Compound & Symmetry & Case & Functional & Remark & Formation energy from the elements [eV/atom] \\
\hline
SrSnSe$_{2}$Te & - & free-standing 2D crystal & rev-vdW-DF2 & - & -0.6 \\
Y6Fe16Al7 & Fm-3m & - & PBE & - & -0.2 \\
HgBiO$_{2}$ & #166 & - & PBE+D3 & doubtful: it includes the strain energy of another functional's geometry & -0.7 \\
B$_{2}$NSb & #115 & - & PBE & - & 0.7 \\
SnGeSe2 & Cmc21 & - & vdW-DF-cx & - & -0.4 \\
AgAuCl$_{2}$ & #166 & - & PBEsol & - & -0.1 \\
SnCSi$_{2}$O$_{8}$ & #156 & - & MACE-MPA-0+D3(BJ) (machine-learned potential) & - & -2.0 \\
FePtB2 & Pmc21 & - & PBEsol & - & -0.2 \\
Ta$_{2}$MnFe & #123 & - & vdW-DF-C09 & doubtful: it includes the strain energy of another functional's geometry & -0.2 \\
Sr2Zn3As2O2 & I4/mmm & - & PBEsol & - & -1.3 \\
Li$_{3}$Ti$_{2}$Ir$_{3}$B & #160 & - & LDA & doubtful: it includes the strain energy of another functional's geometry & -0.4 \\
HgZn$_{5}$S$_{6}$ & #6 & - & r2SCAN & - & -0.8 \\